{"compound": "rhombohedral Ag2Ga6Al", "space_group": "R3", "method": "r²SCAN", "formation energy [eV per atom]": 0.10}
{"compound": "monoclinic Cs2RuF8", "space_group": "C2/m", "method": "r²SCAN", "formation energy [eV per atom]": -2.26}
{"compound": "orthorhombic MgZn2Cl6", "space_group": "Ibam", "method": "r2SCAN+rVV10", "formation energy [eV per atom]": -1.64}
{"compound": "tetragonal LiEu2Pd4Si3", "space_group": "P-4m2", "method": "r²SCAN", "formation energy [eV per atom]": -0.81}
{"compound": "Sc5Fe2In4", "space_group": "Pbam", "method": "r²SCAN", "formation energy [eV per atom]": -0.36}
{"compound": "orthorhombic Ca2Ge", "method": "r²SCAN", "formation energy [eV per atom]": -0.72}
{"compound": "cubic ScMgFe4", "space_group": "F-43m", "method": "r²SCAN", "formation energy [eV per atom]": -0.01}
{"compound": "trigonal Ba6Tc3O14", "space_group": "P3", "method": "r²SCAN", "formation energy [eV per atom]": -2.42}